DFT results

the Σ31 (651)[-111] symmetric tilt grain boundary in bcc Fe by RPBE (remark: the same calculation in r2SCAN missed its lab check; may depend on the cell's size) → grain boundary energy 1.298 J m-2
Σ9 (11 11 $\bar{1}$)/($\bar{1}$$\bar{1}$1) [1$\bar{1}$0] asymmetric tilt boundary in an fcc rhodium bicrystal by DFT (r2SCAN) (remark: this method missed its lab check) → grain boundary energy 1.309 J m-2, areal excess volume 0.29 Å
Σ25 (430)[001] symmetric tilt grain boundary in CsCl-type RhAl by DFT (r2SCAN) (remark: not checked against measurements) → grain boundary energy 1.488 J m-2, areal excess volume 0.36 Å
Σ15 (5-12)[11-2] symmetric tilt grain boundary in fluorite CoSi2 by DFT (PBEsol) (remark: not checked against measurements; may include another fault beside the boundary; a lower structure may exist) → grain boundary energy 1.346 J m-2
the Σ9 (111)/(-1-15)[1-10] asymmetric tilt grain boundary in fcc Ag by DFT (r2SCAN) (remark: this method missed its lab check) → grain boundary energy 0.416 J m-2, areal excess volume 0.23 Å
asymmetric 48.9° grain boundary (1 -4 0)/(-10 -2 7) (Σ51) in bcc Ta by DFT (r2SCAN) (remark: not checked against measurements; a lower structure may exist; may depend on the cell's size) → grain boundary energy 1.44 J m-2
the asymmetric 10.9° tilt grain boundary about [0001], (1 -2 1 0)/(1 -3 2 0) in hcp Ru by RPBE (remark: not checked against measurements; a lower structure may exist) → grain boundary energy 1.41 J m-2
Σ31 (651)[-111] symmetric tilt grain boundary in fcc Ir by DFT (PBEsol) (remark: the same calculation in r2SCAN missed its lab check) → grain boundary energy 1.925 J m-2
Σ77 (8-23)[11-2] symmetric tilt grain boundary in CsCl-type NiAl by RPBE (remark: not checked against measurements) → grain boundary energy 1.076 J m-2
asymmetric 93° grain boundary (-1 -1 0)/(4 0 1) in C49 ZrSi2 by DFT (PBEsol) (remark: not checked against measurements) → grain boundary energy 1.35 J m-2
the Σ59 (553)[1-10] symmetric tilt grain boundary in rock-salt TiC by RPBE (remark: not checked against measurements) → grain boundary energy 2.128 J m-2
Σ19 (116)[1$\bar{1}$0] symmetric tilt grain boundary in CsCl-type IrAl by RPBE (remark: not checked against measurements) → grain boundary energy 1.089 J m-2
Σ33 [11$\bar{2}$] symmetrical tilt boundary with a (714) boundary plane in f.c.c. copper by DFT (PBEsol) (remark: the same calculation in r2SCAN missed its lab check) → grain boundary energy 0.942 J m-2
(31$\bar{4}$3) twin grain boundary in WC-structured WC by DFT (PBEsol) (remark: not checked against measurements) → grain boundary energy 3.606 J m-2
Σ61 (11 1 0)[001] symmetric tilt grain boundary in bcc W by RPBE (remark: the same calculation in r2SCAN missed its lab check) → grain boundary energy 1.614 J m-2
the (112) twin boundary in C54 TiSi2, with a the shortest axis and c the longest by DFT (PBEsol) (remark: not checked against measurements) → grain boundary energy 1.196 J m-2
the Σ3 (11-1)/(-1-15)[1-10] asymmetric tilt grain boundary in diamond-cubic C by DFT (r2SCAN) (remark: not checked against measurements; a lower structure may exist; the boundary was relaxed in a higher electronic state) → grain boundary energy 3.313 J m-2, volume expansion per unit grain boundary area 0.29 Å
Σ29 (423)[11-2] symmetric tilt grain boundary in rock-salt TiN by DFT (r2SCAN) (remark: not checked against measurements) → grain boundary energy 2.505 J m-2, areal excess volume 0.50 Å
the (-112) twin boundary in monoclinic ZrO2 by DFT (r2SCAN) (remark: not checked against measurements; a lower structure may exist; may depend on the cell's size) → grain boundary energy 1.321 J m-2, volume expansion per unit grain boundary area 0.45 Å
Σ3 (112)[1-10] symmetric tilt grain boundary in fluorite NiSi2 by RPBE (remark: not checked against measurements) → grain boundary energy 0.526 J m-2
Σ53 (6-41)[11-2] symmetric tilt grain boundary in CsCl-type RuAl by DFT (PBEsol) (remark: not checked against measurements) → grain boundary energy 1.758 J m-2
the Σ41 (338)[1-10] symmetric tilt grain boundary in bcc Mo by DFT (PBEsol) (remark: the same calculation in r2SCAN missed its lab check) → grain boundary energy 1.837 J m-2
(012) twin grain boundary in MnP-structure NiSi by DFT (PBEsol) (remark: not checked against measurements) → grain boundary energy 0.937 J m-2
Σ75 (7-51)[11-2] symmetric tilt grain boundary in diamond-cubic Ge by hybrid DFT (HSE06) (remark: not checked against measurements) → grain boundary energy 0.420 J m-2